vdW-DF3-opt1 predicts that CoZn5Hf6N2 in R-3m (distant pair) has a density of states N(E) averaged over approximately EF ± 0.4 eV of 0.553 states/eV per atom. DFT-HSE06 predicts that S on the Se site (SSe) (next to 1 Mg and 3 Sc) in Sc4YMgSe8 in R3m (1 out of 16) has a density of states N(E) averaged over approximately EF ± 0.4 eV of 0.399 states/eV per atom. DFT (LDA) predicts that NbTa2Si2 in P4/mbm has a density of states N(E) averaged over approximately EF ± 0.4 eV of 0.571 states/eV per atom. v2-sregTM predicts that a neutral Ag-on-Cu antisite in TiAgCu4 in F-43m (24-atom cell) has a density of states N(E) averaged over approximately EF ± 0.4 eV of 0.598 states/eV per atom. r2SCAN+SOC gives V5Sb4 in I4/m a density of states N(E) averaged over approximately EF ± 0.4 eV of 0.686 states/eV per atom. DFT-PBEsol predicts that NiV3O8 in C2 has a density of states N(E) averaged over approximately EF ± 0.4 eV of 0.336 states/eV per atom, a spin polarization near the Fermi level of -76.79 % and a highest spin moment of any atom of 1.137 μ_B. DFT-HSE06 gives Ga on the Pt site (GaPt) in moncheite (PtTe2) (1 out of 9) a density of states N(E) averaged over approximately EF ± 0.4 eV of 0.261 states/eV per atom. DFT-r2SCAN predicts that a neutral C interstitial in In2TaNbN4 in P-6m2 (32-atom cell) has a density of states N(E) averaged over approximately EF ± 0.4 eV of 0.076 states/eV per atom. DFT-r2SCAN predicts that Ta substituting for Ca (4-fold site) in Ca5Pd2 in P-1 (1 in 20) has a density of states N(E) averaged over approximately EF ± 0.4 eV of 0.697 states/eV per atom. MGGAC gives GaMgBa in P4/nmm a density of states N(E) averaged over approximately EF ± 0.4 eV of 0.660 states/eV per atom. DFT-HSE06 gives a neutral Y-on-Ru antisite in Y4RuIr2 in R-3m (28-atom cell) a density of states N(E) averaged over approximately EF ± 0.4 eV of 0.497 states/eV per atom. HSE12s predicts that PtPd2Yb in P4/mmm has a density of states N(E) averaged over approximately EF ± 0.4 eV of 1.068 states/eV per atom.